DFT results

PET-OMat-S (machine-learned potential) gives tetragonal cobalt nickel cadmium carbide (Co3Ni3Cd2C2) (space group P4mm) an E_form of 0.05 eV atom⁻¹.